ωB97X-D3(BJ) gives gaseous WO2(NEt2)2⁺ (doublet, cation of: bis(diethylamido)dioxotungsten) a W(center)–O(ligand) distance of 1.701 Å, a distance from the W centre to the nearest ligand N atom of 1.909 Å, a maximum centre-to-ligand W–N distance of 2.100 Å, a N–W–N angle of 109 °, a θ_min(N–W–O) of 104 ° and a ∠(N–W–O)_max of 112 °.

ωB97X-D3(BJ) gives the gas-phase protolysis WBr5 + CH3CH(CH3)OH → W(CH3CH(CH3)O)Br4 + HBr a r_W–O (new bond in product 1) of 1.78 Å, a Mayer bond order between the newly bonded W and O atoms in the first product of 1.35, a net atomic charge of W in the first product by Hirshfeld partitioning of 0.49 e, a newly formed H–Br bond distance in product 2 of 1.42 Å and a Mayer bond order between the newly bonded H and Br atoms in the second product of 0.99.

B3LYP-D4/C-PCM predicts that the first saddle point along the W–O bond-breaking path for WO2(OH)-OWO2OH (WO3 cluster model) + F⁻ in water (3 further explicit waters, etchant at 1 mol/L, a path on which the metal first binds the new group; at this point: W-F forms) has a W–O distance to the leaving group of 1.844 Å, an imaginary frequency magnitude of 106 cm⁻¹, an incipient W–F bond length of 2.900 Å and an entering group–reaction centre–leaving group angle of 79 °.